Computed values

According to GFN1-xTB (tight binding), MoSSe (P-6m2) (sheared by +5.4% between the [1-100] and [11-20] axes) has an E(ε) − E(0) of 8.802 meV/atom and a shear stress of 2.749 GPa.